DFT results

| formula | functional | result |
|---|---|---|
| antifluorite Rh$_2$P (100)/cubic CdS (100) interface | r²SCAN+rVV10 | shortest distance across 2.28 Å; interface dipole 0.688 eV |
| cubic ZnGa$_2$O$_4$ (111) deposited on tetragonal PtS (110) | r²SCAN+rVV10 with HSE06 band edges | valence offset (film less substrate) -1.72 eV; conduction offset (film less substrate) 1.13 eV |